Simulation summary

formula	symmetry	system	theory	remark	result	measured
Ta2WVS8	Pmm2	-	r2SCAN+rVV10	-	net magnetic moment μ 0.17 μ_B/atom	-
Fr2Rb4I5Br	C2/m	-	r2SCAN	-	density ρ 3.948 g/cm^3; mean distance to the closest neighbouring atom 3.681 Å; a-axis length 27.72 Å; unit-cell parameter b 5.277 Å; c 9.151 Å; β angle of the conventional unit cell 109.2 deg	-
ordered Mo0.25W0.75O2	Pm-3m	-	r2SCAN	-	volume 10.0 Å³ per atom	-
LaPbO2Br	I4mm	under biaxial strain of +1% in the (001) plane	PBEsol	-	low-frequency dielectric constant 19.8	-
YInTe2	Amm2	-	r2SCAN	-	E_f -1.11 eV/atom	-
ordered Hf0.2Ti0.8S2	C2/m	under biaxial strain of -0.8% in the (001) plane	EV93	-	calculated energy band gap 0.25 eV	-
Zn3In3As2PTe3	Cm	-	HISS	-	effective mass of electrons 0.09 m_e	-
SnSc4Te7	P-3m1	-	rVV10	-	G_H 17.77 GPa; Hill Young's modulus E_H 45.03 GPa; C11 67.53 GPa; C12 20.18 GPa; C13 17.57 GPa	-
SrNiSi3	Fmm2	-	r2SCAN	-	volume 17.0 Å³ per atom	-
ordered Hf0.75Zr0.25Pd2	Immm	-	PET-MAD-S 1.6 (machine-learned potential)	-	G_H 48.37 GPa; Hill Young's modulus E_H 131.2 GPa; maximum phonon frequency at Γ (simulation cell) 198.0 cm-1; mixing enthalpy with respect to I4/mmm HfPd2 and I4/mmm ZrPd2 1.116 meV/atom; Poisson's ratio (Hill) 0.356; polycrystalline longitudinal sound velocity 4.227 km s⁻¹	-
AlBP2	P3m1	-	WC	-	calculated minimum direct energy gap 1.243 eV	-
CaZnGa2Al	I-4m2	under biaxial strain of +3% in the (001) plane	LDA	-	DOS near E_F (about ±0.2 eV) 0.266 states/eV per atom	-
TaNi5	Cmmm	-	PBEsol	-	elastic-constant Debye temperature T_D 439.3 K	-
Na2KPS4	I-42m	at the lattice parameters of Na2TlPS4	HSE06	-	calculated minimum direct energy gap 3.758 eV	-
PtTiCuAl	P42/mmc	-	PBEsol+DMFT	-	largest long-lived d-shell local moment in the paramagnetic state 0.588 μ_B; maximum instantaneous local moment of a d shell 1.716 μ_B; quasi-particle mass in units of the bare band mass 1.685	-
LiCd2GaTe4	I-42m	at 6 GPa	AM05	-	calculated minimum direct energy gap 1.703 eV	-
titanium nitride	R3m	-	r2SCAN	doubtful	300 K lattice-scattering resistivity in the basal plane 42.86 μΩ cm; 300 K lattice-scattering resistivity along c 70.13 μΩ cm; electron-phonon mass enhancement parameter λ 0.192; mean free path of electrons at room temperature 9.131 nm	TiN (face-centred cubic, Fm-3m): resistivity 21.7 μΩ cm; TiN (rock-salt, Fm-3m): resistivity 25 μΩ cm
MgOF	C2/m	-	PBEsol	-	lowest zone-center optical phonon frequency (negative if imaginary) 193.3 cm-1	-
Ca3Cd2Al	P4/mmm	-	optB88-vdW	doubtful: it includes the strain energy of another functional's geometry	E_f -0.39 eV/atom	-
ScTe	P-6m2	-	r2SCAN	without LO-TO splitting	highest Γ-point phonon frequency 207 cm-1	-
Rb2TlKH4	Cmmm	at the lattice parameters of CsRb2KH4	rev-vdW-DF2	-	lowest zone-center optical phonon frequency (negative if imaginary) -331.5 cm-1	-
ZrNiSi	Imma	-	rev-vdW-DF2	-	volume 14.4 Å³ per atom	-
face-centered cubic silver	-	-	v2-sregTM	-	DOS near E_F (about ±0.2 eV) 0.269 states/eV per atom; average Fermi velocity 14.02 10⁵ m/s; direction-averaged Drude plasma frequency 9.069 eV; orientation-averaged ρλ product 8.542 10⁻¹⁶ Ω m²	plasma energy 9.1 eV (Drude, interband term separate)
MgCu2HfTe4	I-42m	-	LMBJ	-	calculated energy band gap 1.27 eV	-
LuTaN2O	Pmc21	-	PBEsol	without LO-TO splitting	highest Γ-point phonon frequency 915 cm-1	-
NbPt2	I4/mmm	-	optB86b-vdW	-	calculated energy band gap 0.00 eV	-
Zn2AgGa	P4/mmm	-	PBEsol	-	volume 15.5 Å³ per atom	-
SrCaZnAs2	Cmc21	-	r2SCAN	-	calculated energy band gap 1.09 eV	-
Li4AgCl5	R-3m	-	PBEsol	-	low-frequency dielectric constant 12.8	-
Lu2SbTe	R3m	at the lattice parameters of Y2SbTe	r2SCAN	-	ρ_0λ within the basal plane 18.71 10⁻¹⁶ Ω m²; ρλ figure of merit for c-axis transport 90.31 10⁻¹⁶ Ω m²	-
La7In	Fm-3m	+1.5% uniaxial strain along [110]	MS0	-	volume 33.5 Å³ per atom	-
L12 FePd3	Pm-3m	+3% biaxial strain in the (110) plane	HSE06	without LO-TO splitting	highest Γ-point phonon frequency 230 cm-1	-